First-principles data

At the rev-vdW-DF2 level, AlI₂ on Al-terminated RuAl(100) (remark: this method missed its lab check) shows a formation energy relative to Al(s), HI(g) and H₂(g) of -3.31 eV. At the HSE06 (relaxed in HSE06) level, F interstitial in amorphous In-Ga-O (In:Ga = 1:2) (at a site where it rests at charge -1 as a fluoride ion, with F bonded to Ga at 1.94 Å, In at 2.28 Å, Fermi level at the conduction band minimum, against ½F2) (remark: a learned potential made the glass; not checked against measurements; one site in one model; includes a lasting rearrangement of the glass) shows a formation energy in charge state -1 of -3.66 eV. According to HSE06 (relaxed in HSE06), interstitial O in amorphous In-Ga-Zn oxide (In:Ga:Zn = 3:2:1) (at a site where it rests at charge 0 as a peroxide ion, with O bonded to In at 2.14 Å, In at 2.14 Å, and O bonded to Zn at 1.96 Å, In at 2.24 Å, Zn at 2.30 Å, Fermi level at the conduction band minimum, against ½O2) (remark: a learned potential made the glass; not checked against measurements, and a related check on crystals missed; one site in one model) has a formation energy in charge state 0 of 1.21 eV, a formation energy in charge state -1 of 0.19 eV and a formation energy in charge state -2 of -0.98 eV. According to rev-vdW-DF2, adsorbed Ru(cyclo-CCHCHCHCH) on the (101̄5) facet of ruthenium (remark: this method missed its lab check) has a formation energy relative to Ru(s), CH₄(g) and H₂(g) of 4.14 eV. At the HISS level, interstitial O in amorphous In-Zn oxide (In:Zn = 1:5) (at a site where it rests at charge 0 as a peroxide ion, with O bonded to In at 2.19 Å, Zn at 2.32 Å, and O bonded to Zn at 1.99 Å, Zn at 2.02 Å, In at 2.34 Å, Fermi level at the conduction band minimum, against ½O2) (remark: a learned potential made the glass; not checked against measurements, and a related check on crystals missed; one site in one model; includes a lasting rearrangement of the glass) shows a formation energy in charge state 0 of 0.88 eV. According to RPBE//rev-vdW-DF2, Co(tmeda) adsorbed on Si-terminated CoSi2(111) precovered with 16.1 Si per nm² (1.12 nm² cell, tmeda: tetramethylethylenediamine) (remark: the same calculation in rev-vdW-DF2 missed its lab check on clean surfaces) has an E_form using solid Co and CH₄, NH₃ and H₂ gases as references of 7.36 eV and a ΔΔE_ads vs. clean surface (positive = weaker binding) of 0.77 eV. At the HSE06 (relaxed in HSE06) level, F interstitial in amorphous In-Ga-Zn-O (In:Ga:Zn = 3:1:2) (at a site where it rests at charge -1 as a fluoride ion, with F bonded to Zn at 1.93 Å, Zn at 2.09 Å, Zn at 2.16 Å, Fermi level at the conduction band minimum, against ½F2) (remark: a learned potential made the glass; not checked against measurements; one site in one model; includes a lasting rearrangement of the glass) shows a formation energy in charge state -1 of -3.30 eV. According to optB88-vdW//rev-vdW-DF2, CH3N(CH2)CH3 adsorbed on Al/Sc-terminated Al3Sc(111) (remark: the same calculation in rev-vdW-DF2 missed its lab check) has a formation energy E_f with respect to gaseous CH₄, NH₃ and H₂ of 1.96 eV. At the HISS level, H_i near the a-HfO₂/1L-MoS₂ interface (0.3 Å into the monolayer MoS2 from interface 1, bonded to 1 O at charge +1, bonded to 1 Hf at charge -1, Fermi level at the VBM of monolayer MoS2, against H2 molecules) (remark: one site in one model; not checked against measurements) shows a defect formation energy in charge state +1 of -2.77 eV. At the r²SCAN+rVV10//rev-vdW-DF2 level, Al(C₂H₅)₃Cl on the Al-terminated (001) surface of θ-phase CuAl₂ (remark: the same calculation in rev-vdW-DF2 missed its lab check) shows an E_form using solid Al and CH₄, HCl and H₂ gases as references of 2.00 eV. At the HSE06 (relaxed in HSE06) level, a substitutional fluorine impurity (F_O) in amorphous In-Ga-Zn-O of composition In:Ga:Zn = 4:1:1 (at an O site originally bonded to In at 2.05 Å, In at 2.18 Å, In at 2.26 Å, In at 2.46 Å, Fermi level at the conduction band minimum, against ½F2 and ½O2) (remark: a learned potential made the glass; not checked against measurements; one site in one model) shows a formation energy in charge state +1 of -1.61 eV and a formation energy in charge state -1 of 0.65 eV. At the optB88-vdW//rev-vdW-DF2 level, Mo(PF₂) adsorbed on the Mo(110) surface (remark: the same calculation in rev-vdW-DF2 missed its lab check; some starts fell apart, so it may be short-lived) shows an E_form using solid Mo and HF, PH₃ and H₂ gases as references of -1.59 eV. According to optB88-vdW//rev-vdW-DF2, cyclo-CCCH₂CHCCCH₂CH adsorbed on Ir(111) (remark: the same calculation in rev-vdW-DF2 missed its lab check) has a ΔE_form (ref. CH₄(g) and H₂(g)) of 7.78 eV. At the r²SCAN+rVV10//rev-vdW-DF2 level, adsorbed CH₃N(C)CH₂CH₂N(C)CH₂ on Al/Co-terminated CoAl(110) (remark: the same calculation in rev-vdW-DF2 missed its lab check; the slab's lower magnetic state isn't used) shows a formation energy E_f with respect to gaseous CH₄, NH₃ and H₂ of 6.85 eV. At the DFT-r2SCAN level, W-site vacancy in a-W₂C (mean over sites) (remark: not checked against measurements; a learned potential made the glass; sites were chosen for an easy hop of the host's atom) shows an energy to form the vacancy, with the removed W atom placed in bulk W of 1.10 eV. According to RPBE//rev-vdW-DF2, CH2NH2 adsorbed on Hf/N-terminated HfN(100) (remark: the same calculation in rev-vdW-DF2 missed its lab check; the program warned about an electronic state) has a formation energy E_f with respect to gaseous CH₄, NH₃ and H₂ of 0.85 eV.